Calculated properties

DFT-PBEsol gives the (10-10) surface of LiLaAg2P2 (space group P-3m1) (3.7 Å film) a mean distance to the nearest neighbour of 2.550 Å, a distance between the film's outermost nuclei of 2.695 Å and a shortest distance between two atoms of 2.446 Å.